| crystal | system | functional | remark | In 3d BE shift vs. mean In BE of the defect-free film [eV] |
|---|---|---|---|---|
| InGaZnO4 (amorphous, low density, 5.53 g/cm³) | In atom (with a share of the trapped electrons; neighbours O at 2.12, 2.13 and 2.13 Å; nearest metal Zn at 2.58 Å; 3.79 Å from the defect) at an O vacancy holding one H (charge -1; as H on metal; the missing O was bonded to 1 Ga and 2 Zn; nearest metals Zn at 1.8 Å, Zn at 2.5 Å, Ga at 2.7 Å, Zn at 3.4 Å and Ga at 3.8 Å) | HSE06 ΔSCF on r2SCAN geometries | not checked against measurements; a learned potential made the glass; metals trap two of the electrons, and in HSE06 such forms are almost never as stable as charge +1; without the cell's charged background, about 0.2 eV higher per unit of positive charge | -0.56 |